First-principles data

| compound | space group | functional | result | measured |
|---|---|---|---|---|
| CdTe | No. 166 | r2SCAN shifted to the HSE06 gap + spin-orbit coupling | RI at 589 nm (polarization ⊥ c) 3.15; refractive index at 589 nm for light polarized along c 2.91 | CdTe (F-43m): refractive index = 2.67 (at 2000 nm), refractive index = 2.69 (at 5000 nm) |
| YSc2IO8 | Cmmm | r2SCAN shifted to the HSE06 gap | n_a(589 nm) 1.92; b-axis refractive index at 589 nm 1.99; refractive index at 589 nm for light polarized along c 2.04 | - |
| F5K2Pd | No. 123 | r2SCAN shifted to the HSE06 gap | RI at 589 nm (polarization ⊥ c) 1.56; refractive index at 589 nm for light polarized along c 2.95 | - |
| C14H17N3 | P-1 | r2SCAN+rVV10 shifted to the HSE06 gap | principal refractive index at 589 nm (41° from b) 1.52; n (λ = 589 nm, E at 39° to a) 1.85; principal index of refraction at λ = 589 nm with vibration direction 35° from c 2.10 | - |
| BaMoO6Pa | No. 163 | r2SCAN shifted to the HSE06 gap | RI at 589 nm (polarization ⊥ c) 2.05; refractive index at 589 nm for light polarized along c 1.69 | - |
| MgGaVO4 | P4122 | r2SCAN+U shifted to the HSE06 gap | RI at 589 nm (polarization ⊥ c) 1.98; refractive index at 589 nm for light polarized along c 1.90 | - |
| Cl6FeKRh | No. 149 | r2SCAN+U+rVV10 shifted to the HSE06 gap | RI at 589 nm (polarization ⊥ c) 2.02; refractive index at 589 nm for light polarized along c 1.93 | - |
| RbK2BN2 | I4/mmm | r2SCAN shifted to the HSE06 gap | RI at 589 nm (polarization ⊥ c) 1.78; refractive index at 589 nm for light polarized along c 1.94 | - |
| C10H12CoN6O6 | No. 15 | r2SCAN+rVV10 shifted to the HSE06 gap | refractive index (589 nm, nearly ⊥ bc plane) 1.73; b-axis refractive index at 589 nm 1.83; principal index of refraction at λ = 589 nm with vibration direction 6° from c 1.99 | - |
| columbite-type MgV2O6 | Pbcn | r2SCAN shifted to the HSE06 gap | n_a(589 nm) 2.66; b-axis refractive index at 589 nm 2.44; refractive index at 589 nm for light polarized along c 2.61 | - |
| GeTe | No. 62 | r2SCAN+rVV10 shifted to the HSE06 gap | n_a(589 nm) 4.28; b-axis refractive index at 589 nm 6.40; refractive index at 589 nm for light polarized along c 5.21 | GeTe (R3m): refractive index = 6, refractive index = 6 (polycrystal, 298 K, zero-frequency limit, electronic part only) |
| Ba3Sb4Se9 | No. 14 | r2SCAN+rVV10 shifted to the HSE06 gap | principal index of refraction at λ = 589 nm with vibration direction 8° from c 3.49; b-axis refractive index at 589 nm 4.02; refractive index (589 nm, nearly ⊥ bc plane) 4.82 | - |